Computed values

| Formula | System | Functional | Remark | Result |
|---|---|---|---|---|
| Si | fluorine–oxygen defect pair ($\mathrm{F_{i}}$–$\mathrm{O_{i}}$), charge -1, Cs symmetry, local vibrational mode: the highest of 2, an asymmetric Si-O-Si stretch | RPBE at r²SCAN's lattice | - | harmonic mode frequency ω (64-site supercell, Brillouin zone sampled at one point) 951 cm^-1 |
| BHBr$_2$* → BBr$_2$* + H* on Mo(321) | - | harmonic transition-state theory on rev-vdW-DF2 | this method missed its lab check on barriers | log10 of the forward rate coefficient in s⁻¹ at 200 °C 8.3; log10 of the forward rate coefficient in s⁻¹ at 300 °C 9.2; log10 of the forward rate coefficient in s⁻¹ at 400 °C 9.8; log10 of the reverse rate constant in s⁻¹ at 300 °C, per site at unit coverages 9.5; log10 of the reaction probability per gas-surface collision at 300 °C 0.0 |